First-principles data

anatase TiO2 [I41/amd, no. 141], vanadium on the Ti site, charge -1, spin 1, about C2v symmetry, nucleus: V with 6 O at 1.93 to 2.07 Å, part of the defect and with the most spin | DFT-HSE06 (remark: not checked against measurements) | quadrupole coupling eQVzz/h of ⁵¹V: 8.90 MHz | field-gradient asymmetry η: 0.15
4H-SiC [P63mc, no. 186], vanadium on the Si site adjacent to Be on the Si site, 4H polytype, charge -2, spin 1/2, on the hexagonal site of Si and the quasi-cubic site of Si, about Cs symmetry, nucleus: V with 4 C at 1.85 to 2.09 Å, part of the defect and with the most spin | r2SCAN on HSE06 geometries (remark: not checked against measurements) | quadrupole coupling eQVzz/h of ⁵¹V: -5.04 MHz